Calculated properties

compound; space group; case; functional; high-frequency dielectric constant; experimental value
pyrite FeS2; Pa-3; on the r2SCAN structure; r²SCAN with independent particles and G0W0's gap; 14.9; electronic permittivity 21.32 (infrared reflectivity oscillator fit)